Computed values

GGA-PBEsol run on SrCuBi [R3m], (11-20) surface, 6.9 Å film finished: work function = 3.69 eV
v2-sregTM run on (100) TaPt surface [Pmma, orthorhombic], 16.1 Å thick film finished: work function = 4.91 eV